With r²SCAN+SOC, we obtain for Ar$_\text{i}^{0}$ in Th3P4-type La$_3$Te$_4$ (28-atom host supercell, Te-rich regime) (remark: doubtful: it includes the strain energy of another functional's geometry) a ΔE$_f$ of 4.09 eV.